Simulation summary

Q: What does r2SCAN+rVV10 with HSE06 band edges give for the lanthanum oxyfluoride (001)/indium phosphide (100) heterointerface, lattice match 4?
A: The valence offset (film less substrate) is -2.70 eV and the conduction offset (film less substrate) is 2.32 eV.

Task: estimate the r²SCAN result for cubic Mn<sub>3</sub>Ni<sub>4</sub>Al [Im-3m].
Answer: largest atomic moment 3.76 μB, magnetisation 1.76 T, size of the spin polarisation at Fermi level 47 % and lead of parallel spins over the best other order 64 meV per magnetic atom